We ran r²SCAN+rVV10 on NaCaSnCl5 in Cm and found that its heat of formation is -1.97 eV/atom.